Cu on Li's site in ferroelectric LiTaO3 (R3c) was studied in r2SCAN with HSE06 band edges (remark: less sure for a partly filled d or f shell; the host's gap is unsure; this method missed its lab check), where its E(+2/+1) - E_VBM equals 1.94 eV, its E_CBM - E(+2/+1) equals 3.49 eV, its E(+1/0) - E_VBM equals 2.94 eV and its E_CBM - E(+1/0) equals 2.50 eV.

Within r2SCAN+rVV10, the P21/c monoclinic phase of ZrO2 with Ca dopants at 9.38% of cation sites and charge-neutralizing O vacancies at 4.69% of sites (zero stress, one Zr29Ca3O61 special quasirandom structure (SQS)) is found to have a volumetric mass density of 5.470 g/cm3 and an effective polar optical phonon frequency of 340 cm^-1.

the reaction Al(dmap)(CH3)2* → Al(dmap)(CH3)* + CH3* on Al/Ni-terminated NiAl(110) (dmap: 1-dimethylamino-2-propoxide) was studied in RPBE//rev-vdW-DF2 (remark: the reactant is unbound in this method, so this means little), where its transition-state energy relative to the adsorbed reactant equals 0.34 eV.

Within r2SCAN+rVV10, CH4 adsorbate on a clean bixbyite Y2O3(111) slab (associative (non-dissociative) adsorption at 0.52 nm⁻²) is found to have a net QTAIM charge of the adsorbate of -0.02 e and an E_vac(after adsorption) − E_vac(before adsorption) of -0.10 eV.